Computed values

We ran r2SCAN+rVV10 on w-Al0.83Sc0.17N with mutually compensating cation and nitrogen vacancies (4.17% and 4.17% of the respective sublattices) (stress-free, one quasi-random Al38Sc8N46 cell) (remark: this method missed its lab check) and found that its thickness-mode electromechanical coupling coefficient kt² is 16.2 %.
When wurtzite Al0.67Sc0.33N with Ca on 4.17% of the cation sites and Si on 4.17% of the cation sites (stress-free, one quasi-random Al28Sc16Si2Ca2N48 cell) is calculated with r2SCAN (remark: the same calculation in r2SCAN+rVV10 missed its lab check), the thickness-mode electromechanical coupling coefficient kt² is 18.0 %.
We ran LDA on Mg/W co-substituted wurtzite AlN with cation-site fractions of 6.25% Mg and 2.08% W (stress-free, one quasi-random Al44Mg3WN48 cell) (remark: the same calculation in r2SCAN+rVV10 missed its lab check) and found that its thickness-mode electromechanical coupling coefficient kt² is 10.3 %.
We ran PBEsol on Ca/Ti co-substituted wurtzite AlN with cation-site fractions of 12.5% Ca and 12.5% Ti (stress-free, one quasi-random Al36Ca6Ti6N48 cell) (remark: the same calculation in r2SCAN+rVV10 missed its lab check) and found that its thickness-mode electromechanical coupling coefficient kt² is 10.6 %.
When Mg-substituted wurtzite ZnO (16.7% cation-site substitution) (stress-free, one quasi-random Zn40Mg8O48 cell) is calculated with HSE06 (remark: not checked against measurements), the thickness-mode electromechanical coupling coefficient kt² is 8.8 %.
We ran r2SCAN on wurtzite GaN with Sb on 25% of the cation sites (stress-free, one quasi-random Ga36Sb12N48 cell) (remark: not checked against measurements; functionals disagree widely) and found that its thickness-mode electromechanical coupling coefficient kt² is 0.2 %.
We ran r2SCAN on boron-doped wurtzite AlN, 8.33% of cation sites, column-ordered along the c direction (stress-free, Al44B4N48 cell) (remark: the same calculation in r2SCAN+rVV10 missed its lab check) and found that its thickness-mode electromechanical coupling coefficient kt² is 5.9 %.
We ran PBEsol on Ca/Ti co-substituted wurtzite GaN with cation-site fractions of 16.7% Ca and 16.7% Ti ((0001) film at 0% biaxial strain, one quasi-random Ga32Ca8Ti8N48 cell) (remark: not checked against measurements) and found that its thickness-mode electromechanical coupling coefficient kt² is 4.3 %.
We ran HSE06 on wurtzite AlN with Be on 12.5% of the cation sites and compensating vacancies on 4.17% of the N sites (stress-free, one quasi-random Al42Be6N46 cell) (remark: the same calculation in r2SCAN+rVV10 missed its lab check) and found that its thickness-mode electromechanical coupling coefficient kt² is 6.9 %.
We ran LDA on wurtzite GaN with Sc on 20.8% of the cation sites (stress-free, one quasi-random Ga38Sc10N48 cell) (remark: not checked against measurements) and found that its thickness-mode electromechanical coupling coefficient kt² is 5.5 %.
When Li/P co-substituted wurtzite GaN with cation-site fractions of 8.33% Li and 8.33% P (stress-free, one quasi-random Ga40Li4P4N48 cell) is calculated with r2SCAN (remark: not checked against measurements; functionals disagree widely), the thickness-mode electromechanical coupling coefficient kt² is 0.3 %.
When wurtzite GaN with Zn on 6.25% of the cation sites and W on 2.08% of the cation sites (stress-free, one quasi-random Ga44Zn3WN48 cell) is calculated with HSE06 (remark: not checked against measurements), the thickness-mode electromechanical coupling coefficient kt² is 1.3 %.
We ran r2SCAN+rVV10 on Lu-substituted wurtzite GaN (41.7% cation-site substitution) (stress-free, one quasi-random Ga28Lu20N48 cell) (remark: not checked against measurements) and found that its thickness-mode electromechanical coupling coefficient kt² is 13.4 %.
We ran r2SCAN+rVV10 on wurtzite GaN with Li on 8.33% of the cation sites and Si on 16.7% of the cation sites (stress-free, one quasi-random Ga36Si8Li4N48 cell) (remark: not checked against measurements) and found that its thickness-mode electromechanical coupling coefficient kt² is 1.8 %.
When wurtzite AlN with Mg on 25% of the cation sites and Ta on 12.5% of the cation sites ((0001) film at -2% biaxial strain, one quasi-random Al30Mg12Ta6N48 cell) is calculated with PBEsol (remark: the same calculation in r2SCAN+rVV10 missed its lab check), the thickness-mode electromechanical coupling coefficient kt² is 8.4 %.
We ran r2SCAN+rVV10 on wurtzite Al0.75Sc0.25N with La on 12.5% of the cation sites (stress-free, one quasi-random Al30Sc12La6N48 cell) (remark: this method missed its lab check) and found that its thickness-mode electromechanical coupling coefficient kt² is 13.8 %.
We ran r2SCAN+rVV10 on Mg/Hf co-substituted wurtzite GaN with cation-site fractions of 25% Mg and 25% Hf (stress-free, one quasi-random Ga24Mg12Hf12N48 cell) (remark: not checked against measurements) and found that its thickness-mode electromechanical coupling coefficient kt² is 23.0 %.
We ran PBEsol on wurtzite AlN with In on 4.17% of the cation sites and Lu on 4.17% of the cation sites (stress-free, one quasi-random Al44In2Lu2N48 cell) (remark: the same calculation in r2SCAN+rVV10 missed its lab check) and found that its thickness-mode electromechanical coupling coefficient kt² is 8.1 %.
When wurtzite AlN with Sb on 4.17% of the cation sites (stress-free, one quasi-random Al46Sb2N48 cell) is calculated with r2SCAN (remark: the same calculation in r2SCAN+rVV10 missed its lab check), the thickness-mode electromechanical coupling coefficient kt² is 2.9 %.
When Sc-substituted wurtzite AlN (41.7% cation-site substitution) (stress-free, one quasi-random Al28Sc20N48 cell) is calculated with r2SCAN+rVV10 (remark: this method missed its lab check; functionals disagree widely), the thickness-mode electromechanical coupling coefficient kt² is 28.4 %.
We ran r2SCAN+rVV10 on Gd-substituted wurtzite AlN (8.33% cation-site substitution) (stress-free, one quasi-random Al44Gd4N48 cell) (remark: this method missed its lab check) and found that its thickness-mode electromechanical coupling coefficient kt² is 7.9 %.
When Be/Si co-substituted wurtzite AlN with cation-site fractions of 16.7% Be and 16.7% Si (stress-free, one quasi-random Al32Be8Si8N48 cell) is calculated with r2SCAN+rVV10 (remark: this method missed its lab check), the thickness-mode electromechanical coupling coefficient kt² is 4.5 %.
When Zn/Hf co-substituted wurtzite Al0.75Sc0.25N with cation-site fractions of 8.33% Zn and 8.33% Hf (stress-free, one quasi-random Al28Sc12Hf4Zn4N48 cell) is calculated with r2SCAN+rVV10 (remark: this method missed its lab check), the thickness-mode electromechanical coupling coefficient kt² is 20.6 %.
When Zn/Ti co-substituted wurtzite GaN with cation-site fractions of 8.33% Zn and 8.33% Ti ((0001) film at -2% biaxial strain, one quasi-random Ga40Zn4Ti4N48 cell) is calculated with r2SCAN+rVV10 (remark: not checked against measurements), the thickness-mode electromechanical coupling coefficient kt² is 0.9 %.
We ran LDA on wurtzite GaN with Sc on 50% of the cation sites ((0001) film at -1% biaxial strain, one quasi-random Ga24Sc24N48 cell) (remark: not checked against measurements) and found that its thickness-mode electromechanical coupling coefficient kt² is 22.6 %.
We ran r2SCAN+rVV10 on Be/Ge co-substituted wurtzite GaN with cation-site fractions of 8.33% Be and 8.33% Ge (stress-free, one quasi-random Ga40Be4Ge4N48 cell) (remark: not checked against measurements) and found that its thickness-mode electromechanical coupling coefficient kt² is 1.2 %.
We ran PBEsol on Y-substituted wurtzite Al0.67Sc0.33N (8.33% cation-site substitution) ((0001) film at +2% biaxial strain, one quasi-random Al28Sc16Y4N48 cell) (remark: the same calculation in r2SCAN+rVV10 missed its lab check) and found that its thickness-mode electromechanical coupling coefficient kt² is 39.5 %.
When wurtzite Al0.75Sc0.25N co-doped with Si on 4.17% of cation sites and C on 4.17% of anion sites (stress-free, one quasi-random Al34Sc12Si2C2N46 cell) is calculated with LDA (remark: the same calculation in r2SCAN+rVV10 missed its lab check), the thickness-mode electromechanical coupling coefficient kt² is 21.6 %.
We ran LDA on Zn-substituted wurtzite BeO (33.3% cation-site substitution) (stress-free, one quasi-random Be32Zn16O48 cell) (remark: not checked against measurements) and found that its thickness-mode electromechanical coupling coefficient kt² is 2.0 %.
We ran r2SCAN+rVV10 on La-substituted wurtzite GaN (33.3% cation-site substitution) (stress-free, one quasi-random Ga32La16N48 cell) (remark: not checked against measurements) and found that its thickness-mode electromechanical coupling coefficient kt² is 2.9 %.
When Mg-substituted wurtzite BeO (16.7% cation-site substitution) (stress-free, one quasi-random Be40Mg8O48 cell) is calculated with HSE06 (remark: not checked against measurements), the thickness-mode electromechanical coupling coefficient kt² is 3.1 %.
We ran r2SCAN on In-substituted wurtzite AlN (33.3% cation-site substitution) ((0001) film at 0% biaxial strain, one quasi-random Al32In16N48 cell) (remark: the same calculation in r2SCAN+rVV10 missed its lab check) and found that its thickness-mode electromechanical coupling coefficient kt² is 4.9 %.